Ruddlesden-Popper barium orthostannate (I4/mmm) (uniaxially strained by +2% along [110], zero transverse strain) was studied in DFT-r2SCAN (remark: without LO-TO splitting), where its highest-frequency Γ mode without LO–TO splitting equals 573 cm-1.